Computed values

Al(Me-amd)(CH3) adsorbed on Cu(111), Me-amd: N,N'-dimethylacetamidinate | rev-vdW-DF2 (remark: this method missed its lab check) | E_form using solid Al and CH₄, NH₃ and H₂ gases as references 2.73 eV
CCHCCCH(C)O_ads on ruthenium (101̄5) | optB88-vdW//rev-vdW-DF2 (remark: the same calculation in rev-vdW-DF2 missed its lab check) | formation energy relative to CH₄(g), H₂O(g) and H₂(g) 6.96 eV
Cp adsorbed on Ir(111) precovered with 5.8 O per nm², lateral cell area: 1.03 nm² | rev-vdW-DF2 (remark: this method missed its lab check on clean surfaces) | formation energy with CH₄(g) and H₂(g) as reference states 3.96 eV | change in E_ads with respect to the pristine surface (positive = less strongly bound) 0.29 eV
near-interface oxygen vacancy in a-SiO₂/a-InGaZnO₄, structural model 2, at a depth of 5.2 Å in amorphous InGaZnO₄ from interface 1, with 1 Ga, 1 In and 2 Zn nearest neighbors, E_F = E_VBM of a-InGaZnO₄, relative to molecular O₂ | r²SCAN (remark: one site in one model; not checked against measurements) | E_f (q = 0) 3.80 eV
interstitial F in amorphous In-Ga-Zn oxide (In:Ga:Zn = 1:2:1), mean over sites, Fermi level at the conduction band minimum, against ½F2 | HISS (remark: a learned potential made the glass; not checked against measurements) | E_f (q = -1) -3.85 eV
N₂ interstitial in amorphous InGaZnO₄ with a low mass density of 5.53 g cm⁻³, site next to a void, relaxing at q = 0 to an N₂ molecule with no N–metal bonds, Fermi level at the CBM, referenced to gas-phase N₂ | r²SCAN (remark: a learned potential made the glass; not checked against measurements; without dispersion; one site in one model) | E_f (q = 0) 0.92 eV
CH₃N(CH₂)CH₃ on Al/Rh-terminated RhAl(110) | r2SCAN+rVV10//rev-vdW-DF2 (remark: the same calculation in rev-vdW-DF2 missed its lab check) | formation energy relative to CH₄(g), NH₃(g) and H₂(g) 2.33 eV
CHC adsorbed on the Al/Sc-terminated (111) surface of Al₃Sc precovered with Al at 13.8 nm⁻², lateral cell area: 1.16 nm² | rev-vdW-DF2 (remark: this method missed its lab check on clean surfaces) | formation energy with CH₄(g) and H₂(g) as reference states 2.89 eV | change in E_ads with respect to the pristine surface (positive = less strongly bound) -0.08 eV
Mo₂N(001) slab (β phase, Mo/N termination) with MoO₂(NH₂)Br adsorbed | rev-vdW-DF2 (remark: this method missed its lab check) | formation energy with Mo(s), HBr(g), NH₃(g), H₂O(g) and H₂(g) as reference species -5.59 eV
F_i in a-In-Zn-O (In:Zn = 1:1), fluoride bridging three Zn atoms when the charge is -1, Zn–F bonds 2.00 Å, 2.11 Å and 2.27 Å long, E_F at the conduction band bottom, F chemical potential taken from ½F₂ | HSE06 (relaxed in HSE06) (remark: a learned potential made the glass; not checked against measurements; one site in one model) | E_f (q = -1) -2.50 eV
an interstitial N2 molecule in amorphous In-Ga-Zn oxide (In:Ga:Zn = 2:2:1), at a site beside a void where it rests at charge 0 as an N2 molecule, with N bonded to no metal, and N bonded to no metal, Fermi level at the conduction band minimum, against N2 gas | DD-PBE0 (remark: a learned potential made the glass; not checked against measurements; without dispersion; one site in one model) | E_f (q = 0) 0.29 eV
SiHI adsorbed on Si-terminated ZrSi2(021) (axes c < a < b) | rev-vdW-DF2 (remark: this method missed its lab check) | formation energy relative to SiH₄(g), HI(g) and H₂(g) -1.72 eV
atomic Ni adsorbed on Al/Ni-terminated NiAl(110) precovered with 4.3 CN per nm², 0.94 nm² cell | rev-vdW-DF2 (remark: this method missed its lab check on clean surfaces; the search may have missed a lower arrangement of the layer) | E_f vs. bulk Ni -0.14 eV | change in E_ads with respect to the pristine surface (positive = less strongly bound) -1.10 eV
Rh(cod)Cp adsorbed on Rh(111) precovered with 1.3 (Cp) per nm², 1.57 nm² cell, cod: 1,5-cyclooctadiene | r2SCAN+rVV10//rev-vdW-DF2 (remark: the same calculation in rev-vdW-DF2 missed its lab check on clean surfaces; the slab's lower magnetic state isn't used) | formation energy (against Rh(cod)Cp(g)) -1.56 eV | change in E_ads with respect to the pristine surface (positive = less strongly bound) 0.37 eV
CH₃CH(CH₃)NCH on Ni/Si-terminated NiSi(111) | rev-vdW-DF2 (remark: this method missed its lab check) | formation energy relative to CH₄(g), NH₃(g) and H₂(g) 2.38 eV
SiH adsorbed on Co/Si-terminated CoSi(100) | r2SCAN+rVV10//rev-vdW-DF2 (remark: the same calculation in rev-vdW-DF2 missed its lab check; the slab's lower magnetic state isn't used) | formation energy with SiH₄(g) and H₂(g) as reference states -0.50 eV